MgPt6Zn5 in Immm by r²SCAN => bare Drude plasma energy 7.04 eV, lowest bare plasma energy over all polarisations 6.15 eV, energy of the lowest plasmon mode 16.28 eV, plasmonic quality factor −ε$_1$/ε$_2$ at 633 nm 0.39, percentage of solar radiation absorbed by an opaque slab 34 %, visible light transmittance of a 10 nm film 30 %
tantalum indium carbide Ta$_3$InC$_2$ in P6$_3$/mmc by r²SCAN => bare Drude plasma energy 1.89 eV, lowest bare plasma energy over all polarisations 1.56 eV, energy of the lowest plasmon mode 18.89 eV, percentage of solar radiation absorbed by an opaque slab 43 %, visible light transmittance of a 10 nm film 12 %, width of the energy range where the principal components of Re ε differ in sign 0.00 eV
intermetallic Hf$_5$TaRu$_6$ in Immm by r²SCAN => bare Drude plasma energy 4.25 eV, lowest bare plasma energy over all polarisations 4.12 eV, energy of the lowest plasmon mode 13.01 eV, percentage of solar radiation absorbed by an opaque slab 47 %, visible light transmittance of a 10 nm film 21 %, width of the energy range where the principal components of Re ε differ in sign 0.00 eV
titanium palladium oxide Ti$_3$PdO in Cmcm by r²SCAN => bare Drude plasma energy 2.89 eV, lowest bare plasma energy over all polarisations 2.18 eV, energy of the lowest plasmon mode 9.47 eV, plasmonic quality factor −ε$_1$/ε$_2$ at 633 nm 0.20, percentage of solar radiation absorbed by an opaque slab 40 %, visible light transmittance of a 10 nm film 22 %
Ti3Co2Ag in P4/mmm by r²SCAN => bare Drude plasma energy 3.80 eV, lowest bare plasma energy over all polarisations 2.95 eV, energy of the lowest plasmon mode 13.77 eV, percentage of solar radiation absorbed by an opaque slab 45 %, visible light transmittance of a 10 nm film 29 %, width of the energy range where the principal components of Re ε differ in sign 0.00 eV
intermetallic SrScPt$_2$In in I$\bar{4}$m2 by r²SCAN => bare Drude plasma energy 4.02 eV, energy of the lowest plasmon mode 11.95 eV, percentage of solar radiation absorbed by an opaque slab 48 %, visible light transmittance of a 10 nm film 37 %, width of the energy range where the principal components of Re ε differ in sign 0.00 eV, average imaginary part of the interband relative permittivity (800–2500 nm) 22
RhAg2Au8 in C2/m by r²SCAN => bare Drude plasma energy 5.26 eV, lowest bare plasma energy over all polarisations 4.77 eV, plasmonic quality factor −ε$_1$/ε$_2$ at 633 nm 0.99, percentage of solar radiation absorbed by an opaque slab 30 %, visible light transmittance of a 10 nm film 32 %, width of the energy range where the principal components of Re ε differ in sign 0.00 eV
intermetallic LaAg$_6$Zn$_6$ in Immm by r²SCAN => bare Drude plasma energy 5.01 eV, lowest bare plasma energy over all polarisations 4.94 eV, energy of the lowest plasmon mode 9.17 eV, plasmonic quality factor −ε$_1$/ε$_2$ at 633 nm 1.0, percentage of solar radiation absorbed by an opaque slab 26 %, visible light transmittance of a 10 nm film 29 %
intermetallic TiIrCuGa in F$\bar{4}$3m by r²SCAN => bare Drude plasma energy 4.01 eV, energy of the lowest plasmon mode 15.97 eV, percentage of solar radiation absorbed by an opaque slab 50 %, visible light transmittance of a 10 nm film 21 %, average imaginary part of the interband relative permittivity (800–2500 nm) 11
ordered Ba$_2$SeBr$_{0.5}$Cl$_{0.5}$ in P2/m by r2SCAN+rVV10 => bare Drude plasma energy 3.79 eV, lowest bare plasma energy over all polarisations 3.68 eV, energy of the lowest plasmon mode 1.96 eV, transparency window width above the plasmon energy 1.90 eV, percentage of solar radiation absorbed by an opaque slab 50 %, visible light transmittance of a 10 nm film 95 %
CrNi2Ir in P4/mmm by r²SCAN => bare Drude plasma energy 5.43 eV, lowest bare plasma energy over all polarisations 5.21 eV, energy of the lowest plasmon mode 22.23 eV, plasmonic quality factor −ε$_1$/ε$_2$ at 633 nm 0.05, percentage of solar radiation absorbed by an opaque slab 31 %, visible light transmittance of a 10 nm film 10 %
intermetallic TiIr$_2$ in Cmmm by r²SCAN => bare Drude plasma energy 5.21 eV, lowest bare plasma energy over all polarisations 4.06 eV, energy of the lowest plasmon mode 13.03 eV, percentage of solar radiation absorbed by an opaque slab 40 %, visible light transmittance of a 10 nm film 11 %, width of the energy range where the principal components of Re ε differ in sign 0.00 eV